Relaxed structures from a DFT study of a Si vacancy near the interface of HfO2/SiO2 on Si(110)

They can include metastable forms and reference structures, such as a clean host or a free molecule. Learned potentials proposed many of the starting structures, and made any amorphous part.

A periodic cell (H8Hf68O260Si243, charge +1, net moment 1 μB), relaxed in HSE06:
579
Lattice="10.8885 11.549 0 -10.8885 11.549 0 -0.6497 0.8591 35.8661" pbc="T T T"
Si 2.391 5.851 0.199
Si 2.397 17.397 0.197
Si -2.873 5.998 0.319
Si 1.169 7.907 0.335
Si -4.189 7.973 0.294
Si 6.712 7.975 0.306
Si -8.342 9.851 0.295
Si 2.543 9.858 0.254
Si -2.879 17.543 0.317
Si 1.17 19.452 0.348
Si -2.997 10.037 0.356
Si 7.897 10.04 0.38
Si -4.146 15.505 0.391
Si 6.777 15.505 0.402
Si -4.401 11.928 0.542
Si -2.793 13.595 0.539
Si -8.319 13.673 0.511
Si 2.594 13.681 0.486
Si 1.101 3.937 0.575
Si 1.233 11.771 0.572
Si 6.497 11.931 0.561
Si 8.117 13.587 0.589
Si 1.112 15.483 0.561
Si -9.646 11.746 0.714
Si 3.918 5.958 2.109
Si 3.928 17.501 2.107
Si -5.597 7.905 2.217
Si 5.301 7.905 2.217
Si 3.88 9.793 2.237
Si -1.552 5.977 2.304
Si -0.171 7.914 2.3
Si -7.012 9.802 2.273
Si -1.563 9.851 2.279
Si -5.562 15.602 2.312
Si 5.358 15.604 2.313
Si -1.552 17.529 2.298
Si -0.173 19.472 2.31
Si -1.547 21.419 2.314
Si 5.17 11.749 2.428
Si -5.716 11.752 2.425
Si -1.453 13.644 2.433
Si -6.988 13.706 2.428
Si 3.927 13.722 2.401
Si -1.436 2.081 2.489
Si -0.199 4.049 2.485
Si -0.124 11.716 2.462
Si -0.199 15.603 2.461
Si -0.1 0.164 2.674
Si 2.577 5.977 4.13
Si 2.578 17.531 4.122
Si -2.884 5.986 4.236
Si -4.268 7.892 4.173
Si 1.181 7.885 4.222
Si 6.62 7.897 4.192
Si -8.354 9.802 4.247
Si -2.892 9.806 4.222
Si 2.557 9.787 4.207
Si 8.001 9.819 4.243
Si -4.23 15.619 4.24
Si -2.887 17.546 4.223
Si 1.18 19.435 4.231
Si 1.199 4.079 4.341
Si -4.243 11.732 4.251
Si 1.24 11.727 4.315
Si 6.632 11.729 4.266
Si 8.002 13.64 4.316
Si -8.369 13.687 4.336
Si -2.905 13.669 4.27
Si 2.529 13.702 4.28
Si 1.197 15.633 4.32
Si 6.672 15.604 4.265
Si -9.67 11.728 4.637
Si 3.9 5.968 6.099
Si -5.597 7.861 6.117
Si 5.257 7.88 6.102
Si -6.92 9.832 6.106
Si 3.92 9.806 6.133
Si -5.594 15.621 6.148
Si 5.268 15.606 6.143
Si 3.899 17.523 6.092
Si -0.179 19.442 6.148
Si -0.175 4.052 6.248
Si -1.531 5.979 6.155
Si -0.152 7.885 6.16
Si -1.528 9.803 6.151
Si -0.172 11.737 6.168
Si 5.258 11.742 6.156
Si -5.585 11.766 6.167
Si -6.938 13.691 6.174
Si -1.525 13.672 6.186
Si 3.918 13.681 6.164
Si -0.176 15.614 6.226
Si -1.544 17.528 6.152
Si -1.555 21.363 6.212
Si -1.525 2.11 6.265
Si 10.702 11.713 6.659
Si -2.903 5.974 8.049
Si -4.266 7.888 8.033
Si 6.558 7.853 8.039
Si 1.219 11.741 8.034
Si 2.576 5.962 8.071
Si 1.224 7.9 8.066
Si -8.101 9.543 8.087
Si -2.904 9.806 8.071
Si 2.573 9.82 8.068
Si 7.9 9.765 8.066
Si -4.237 11.749 8.079
Si 6.603 11.744 8.069
Si -8.256 13.729 8.09
Si -2.883 13.68 8.114
Si 2.563 13.68 8.079
Si 7.935 13.698 8.117
Si -4.249 15.595 8.068
Si 1.189 15.592 8.147
Si 6.597 15.621 8.071
Si -2.913 17.528 8.05
Si 2.586 17.493 8.068
Si 1.174 19.422 8.066
Si 1.209 4.041 8.151
Si -0.173 23.261 9.382
Si -1.469 2.09 9.935
Si -1.472 5.99 9.899
Si -5.636 7.86 9.934
Si -0.193 11.725 9.872
Si -1.488 17.537 9.907
Si -1.539 21.389 9.896
Si 3.897 5.918 10.039
Si -0.14 7.912 9.969
Si 5.217 7.873 9.961
Si -1.535 9.812 9.981
Si 3.889 9.818 10.033
Si 5.239 11.746 9.974
Si -5.596 11.773 9.988
Si -6.979 13.695 10.03
Si -1.487 13.665 10.023
Si 3.873 13.683 10.028
Si -5.572 15.586 10.004
Si 5.286 15.574 10.012
Si 3.896 17.478 10.04
Si -0.169 19.467 9.978
Si -0.171 4.056 10.06
Si -6.948 9.849 10.084
Si -0.17 15.617 10.08
Si -9.794 11.728 11.456
Si -2.802 5.99 11.779
Si -4.179 7.879 11.766
Si 6.709 7.887 11.752
Si 1.113 11.724 11.758
Si 6.658 11.766 11.826
Si -8.547 13.699 11.795
Si -4.034 15.566 11.8
Si 6.869 15.557 11.771
Si -2.813 17.547 11.794
Si 1.233 7.857 11.877
Si -2.855 9.823 11.941
Si 8.04 9.84 11.874
Si -8.415 9.851 11.936
Si -4.225 11.763 11.882
Si 8.12 13.578 11.913
Si 2.356 13.711 11.857
Si 1.232 19.406 11.863
Si 2.529 5.927 11.985
Si 2.507 9.834 11.97
Si -2.786 13.603 11.983
Si 2.534 17.482 11.99
Si 1.016 4.056 12.111
Si 1.02 15.613 12.13
Si -5.545 15.628 13.495
Si 5.391 15.629 13.508
Si -0.145 23.264 13.504
Si -5.515 8.004 13.646
Si -5.773 11.974 13.613
Si 5.157 11.975 13.589
Si -7.096 13.875 13.562
Si 3.843 13.883 13.586
Si 5.395 8.009 13.658
Si -6.823 9.907 13.711
Si 4.097 9.915 13.729
Si -0.143 11.704 13.703
Si -1.62 5.984 13.789
Si 4.073 6.002 13.779
Si -0.088 7.771 13.782
Si -1.405 9.677 13.845
Si -1.624 17.536 13.793
Si 4.088 17.541 13.779
Si -0.1 19.322 13.761
Si -1.4 21.242 13.763
Si -1.671 1.883 14.04
Si -0.463 3.974 14.122
Si -1.673 13.444 14.11
Si -0.457 15.537 14.143
O -9.676 11.891 14.483
O 1.222 11.851 14.665
H 5.876 12.226 14.838
H -2.617 6.182 14.877
O 6.362 8.341 14.939
O -4.539 8.361 14.912
H -5.092 12.225 14.883
H -2.608 17.757 14.888
O -7.645 14.338 15.078
O 3.31 14.326 15.113
O 0.825 7.787 15.176
O -5.287 15.465 15.157
O 5.65 15.495 15.173
O 0.794 19.334 15.168
O -2.149 20.936 15.203
O 3.511 5.474 15.266
O -2.146 9.318 15.277
O -7.068 9.591 15.319
O 8.271 12.981 15.335
O 3.533 17.014 15.266
O 3.862 9.703 15.353
O -2.654 13.028 15.387
O 0.21 4.209 15.63
O 0.24 15.781 15.639
Si -6.805 15.566 15.813
Si 4.13 15.573 15.831
Si -3.632 9.233 15.919
Si 7.285 9.243 15.907
O -4.04 10.797 16.085
O 6.845 10.795 16.108
Si -9.632 11.57 16.064
Si 1.248 11.521 16.235
O 0.426 21.739 16.201
O 0.428 10.135 16.367
Si 0.864 20.216 16.512
Si 0.922 8.606 16.557
Si -3.269 12.132 16.62
Si 7.64 12.134 16.599
O -8.179 11.366 16.731
Si -7.487 9.904 16.833
Si 3.444 9.897 16.88
O 2.694 11.334 16.913
O -10.334 12.719 16.899
O 0.508 12.686 17.006
Si -0.167 4.465 17.173
O 2.421 8.663 17.16
Si -0.127 16.054 17.18
O 2.336 20.272 17.175
O -1.527 5.337 17.336
O -3.748 8.492 17.329
O 7.228 8.492 17.317
O -1.479 16.938 17.347
O -6.857 15.446 17.396
O 4.065 15.468 17.416
O -4.347 12.964 17.517
O 6.574 12.995 17.49
O -2.093 11.644 17.62
O 8.815 11.657 17.603
O -0.145 19.694 17.63
O -0.042 8.01 17.674
O -0.474 3.116 17.997
O 1.011 5.232 17.971
O -0.457 14.717 18.014
O 1.067 16.817 17.959
O -6.428 9.937 18.05
O 4.523 9.908 18.082
Si 0.509 1.891 18.327
Si 0.485 13.478 18.389
O -3.852 5.891 18.632
O -3.832 17.445 18.616
Si -2.265 5.746 18.692
Si -2.245 17.306 18.699
O -8.941 13.844 18.965
O 1.937 13.867 18.996
O -1.913 7.325 19.123
Si -4.362 13.357 19.098
Si 6.526 13.369 19.078
Hf -4.039 7.941 19.172
Si -0.41 7.985 19.225
O -1.904 18.879 19.157
Hf -4.029 19.491 19.151
Si -0.423 19.589 19.197
O -3.584 14.729 19.323
O 7.311 14.733 19.33
Hf -7.231 15.259 19.322
Hf 3.654 15.271 19.335
Hf -1.754 11.128 19.479
Hf 9.119 11.147 19.47
O -0.068 0.963 19.56
Si 1.223 5.508 19.575
O -6.116 7.935 19.647
Si -6.671 9.508 19.619
Si 4.228 9.484 19.643
O -0.099 12.563 19.626
Si 1.259 17.13 19.561
O 4.782 7.913 19.656
O -5.868 13.604 19.739
O 5.018 13.617 19.72
O 2.808 5.54 19.786
O 7.711 9.636 19.846
O 2.843 17.14 19.801
O -3.157 9.627 19.854
O 7.266 12.173 19.933
O 0.616 18.588 19.901
O 0.565 6.949 19.976
O -0.505 9.426 19.954
O -3.6 12.175 19.953
O -0.525 21.008 19.96
O -1.902 4.997 20.079
O -8.152 9.818 20.127
O 2.739 9.803 20.12
O -1.902 16.535 20.078
O 0.555 4.337 20.459
O 0.572 15.982 20.452
O -5.873 16.346 20.48
O 5.012 16.334 20.504
Hf -3.9 4.56 20.721
O 5.234 10.139 20.718
O -5.635 10.169 20.662
Hf -3.899 16.106 20.714
O -4.199 6.732 21.001
Hf -9.282 13.01 21.043
O -4.18 18.278 20.994
Hf 1.62 13.001 21.061
O -7.889 14.491 21.1
O 3.004 14.496 21.113
Hf 4.506 6.654 21.418
Hf 4.479 18.204 21.404
O -1.845 11.287 21.514
O 9.032 11.31 21.51
Hf -3.97 10.774 21.574
Hf 6.917 10.773 21.575
O -7.723 12.035 21.781
O 3.184 12.031 21.787
Hf -0.797 4.666 21.914
Hf -0.791 16.223 21.914
O 3.1 7.972 22.015
O -10.175 11.203 21.974
O 0.73 11.199 21.977
Hf -6.302 13.65 21.965
Hf 4.596 13.657 21.969
O 3.083 19.525 22.015
O -1.349 7.458 22.097
Hf -8.407 10.003 22.137
Hf 2.495 9.997 22.135
O -4.503 14.618 22.052
O 6.394 14.614 22.055
O -1.333 19.005 22.087
Hf -0.893 9.437 22.224
Hf -0.896 20.995 22.216
O -2.817 5.04 22.51
O -2.812 16.587 22.511
O -3.108 9.218 22.57
O -5.232 12.005 22.615
O 5.669 12.013 22.62
O -3.098 20.765 22.556
O -1.442 2.891 22.699
O -1.436 14.441 22.688
O 1.015 2.151 22.806
O 3.409 5.582 22.78
Hf -3.161 7.133 22.804
O 1.019 13.706 22.806
O 3.397 17.139 22.783
Hf -3.144 18.682 22.797
O 0.954 8.784 22.932
O 0.944 20.341 22.94
O 0.526 5.556 22.965
O 0.517 17.109 22.986
O -5.29 7.404 23.094
O 5.616 7.4 23.093
Hf -0.75 12.434 23.23
Hf 10.139 12.435 23.237
Hf 1.787 6.979 23.439
Hf 1.777 18.536 23.449
O -7.132 14.441 23.703
O 3.76 14.448 23.704
Hf -3.311 14.461 23.741
O -7.102 10.022 23.751
O 3.793 10.02 23.755
Hf 7.575 14.459 23.753
O -1.102 10.496 23.882
O -2.654 12.539 23.867
O 8.239 12.539 23.895
O -1.111 22.044 23.879
O -4.909 16.236 24.446
O 5.976 16.238 24.449
Hf -6.874 16.389 24.521
Hf 4.011 16.397 24.521
Hf -6.012 8.492 24.618
Hf 4.886 8.49 24.617
O -4.607 10.122 24.634
O 6.291 10.123 24.629
Hf -5.917 11.678 24.571
Hf 4.977 11.677 24.572
O -2.562 6.727 24.748
Hf -8.978 13.843 24.725
Hf 1.914 13.847 24.726
O -2.554 18.292 24.748
O 3.34 7.108 24.821
O -4.833 13.42 24.799
O 6.054 13.423 24.808
O 3.329 18.661 24.829
O -10.688 12.698 25.006
O 0.202 12.703 24.999
O 3.139 12.333 25.25
O 2.093 4.274 25.259
O -7.754 12.33 25.252
O 2.093 15.827 25.26
O 0.692 6.796 25.352
Hf -2.612 10.526 25.413
Hf 8.284 10.543 25.42
O 0.685 18.357 25.365
O -2.942 3.525 25.649
O -2.938 15.072 25.64
Hf -3.746 5.45 26.012
O -5.031 7.088 25.999
O -1.197 9.194 25.989
Hf -3.736 16.999 26.005
O -5.025 18.634 25.997
O -1.179 20.772 26.009
Hf -1.087 7.32 26.11
Hf -1.09 18.892 26.123
O -1.985 12.015 26.462
O 8.902 12.026 26.484
O 3.897 5.411 26.649
O -6.391 9.228 26.592
O 4.504 9.225 26.588
O -5.64 11.805 26.634
O 5.252 11.804 26.635
Hf -4.443 13.899 26.741
O 3.894 16.962 26.652
Hf 1.759 5.674 26.797
Hf 6.448 13.897 26.753
Hf 1.756 17.226 26.799
O -9.286 13.601 26.884
O 1.604 13.603 26.878
Hf -0.092 12.073 27.044
O -3.527 9.856 27.086
O 7.362 9.857 27.084
Hf -10.98 12.074 27.06
O -6.475 14.112 27.212
O 4.416 14.109 27.222
O -2.301 6.13 27.321
O -2.301 17.687 27.322
O -9.153 10.836 27.378
O 1.735 10.836 27.371
Hf -7.637 12.353 27.409
Hf 3.251 12.353 27.406
O -4.655 15.828 27.402
O 6.23 15.827 27.411
Hf -6.439 7.339 27.461
Hf 4.456 7.334 27.457
O 0.151 4.679 27.575
O 2.443 7.541 27.601
O 0.146 16.235 27.577
O 2.437 19.09 27.614
Hf -5.183 10.207 27.91
Hf 5.707 10.205 27.91
O -0.128 7.422 27.977
O -0.138 18.984 27.994
Hf 1.118 9.04 28.27
Hf 1.117 20.596 28.287
Hf -6.482 15.737 28.429
Hf 4.401 15.741 28.431
O -0.414 1.764 28.492
O 2.468 4.557 28.469
O -0.489 10.461 28.493
O -4.045 13.182 28.508
O 6.855 13.183 28.52
O -0.421 13.313 28.473
O 2.461 16.105 28.469
O -0.475 22.027 28.53
Hf 1.045 3.054 28.701
Hf 1.037 14.603 28.694
O -5.566 8.511 28.94
O 5.33 8.506 28.936
Hf -1.118 5.677 28.977
O -6.602 11.438 29.014
O 4.284 11.437 29.009
Hf -1.123 17.234 28.983
O -5.983 17.615 29.031
O 4.899 17.619 29.035
O -8.254 13.382 29.267
O 2.628 13.384 29.263
O -2.62 4.609 29.728
O -2.825 11.305 29.684
O 8.07 11.302 29.705
O -2.639 16.186 29.74
Si -1.358 10.66 29.857
Si -1.351 22.213 29.891
Si -3.569 12.714 29.965
Si 7.322 12.709 29.979
O 0.204 4.347 30.141
O 1.743 8.954 30.076
O 0.188 15.89 30.137
O 1.749 20.524 30.093
O -6.218 14.846 30.338
O 4.672 14.849 30.337
O -1.638 9.201 30.394
O -1.63 20.746 30.405
O -1.172 6.754 30.638
Hf -5.539 7.238 30.64
Hf 5.358 7.233 30.636
Hf -6.786 12.688 30.591
Hf 4.1 12.69 30.583
O -2.555 13.755 30.64
O 8.335 13.739 30.675
O -1.165 18.301 30.652
O -0.45 11.512 30.88
O -4.86 12.464 30.895
O 6.024 12.459 30.899
O -0.462 23.053 30.944
O -3.675 7.59 31.025
O -3.669 19.139 31.033
Si -2.711 3.749 31.082
Si -2.723 15.304 31.08
Si -2.111 7.916 31.215
Si -2.106 19.463 31.227
O -6.901 8.406 31.407
O 3.986 8.394 31.389
Si 2.394 8.494 31.499
Si 2.397 20.063 31.518
O 0.438 2.333 31.671
Si 0.057 3.913 31.711
O 0.424 13.881 31.674
Si 0.046 15.462 31.71
Si -5.703 15.604 31.73
Si 5.194 15.608 31.727
O -6.05 17.153 31.71
O 4.834 17.155 31.712
O 1.783 7.06 31.937
O -4.106 15.453 31.892
O 6.792 15.473 31.882
O 1.779 18.628 31.945
O -1.493 4.101 32.115
O 3.292 11.798 32.134
Si -0.219 12.461 32.147
O -1.504 15.648 32.117
O -7.58 11.803 32.161
Si -11.086 12.474 32.188
O 1.104 4.673 32.676
O 1.995 9.532 32.658
O 1.098 16.23 32.665
O 2.001 21.099 32.683
O -1.917 8.303 32.776
O -1.914 19.853 32.788
O -6.471 14.685 32.851
O 4.447 14.681 32.852
O -1.606 12.659 32.951
O 9.341 12.705 33.039
Si 2.282 11.041 33.141
O 0.862 11.8 33.132
Si 1.285 6.205 33.199
Si -8.59 11.055 33.177
O -10 11.833 33.181
Si 1.284 17.758 33.198
O -0.181 6.618 33.708
O -0.179 18.169 33.717
Si -1.318 7.671 34.107
Si -1.319 19.216 34.118
O 2.268 6.41 34.496
Si -1.932 12.701 34.522
Si -6.547 14.618 34.475
Si 4.377 14.62 34.475
O 2.272 17.961 34.492
Si 8.965 12.685 34.595
O -8.141 10.946 34.749
O 2.745 10.935 34.708
O -2.473 6.889 34.924
O -2.722 11.336 34.922
O 8.124 11.328 34.911
O -2.752 14.04 34.947
O -2.475 18.425 34.924
H -5.743 8.791 34.973
O -0.64 8.828 35.017
H 5.168 8.825 34.977
O -5.856 13.252 35.024
O 5.054 13.252 35.036
O 8.172 14.044 35.003
O -8.085 14.599 34.978
O 2.835 14.628 34.96
O -5.797 15.965 34.999
O 5.142 15.958 35.001
O -0.644 20.371 35.036
H -0.498 4.616 35.309
O -0.52 12.804 35.26
H -0.485 16.165 35.293
O -0.584 1.139 35.463
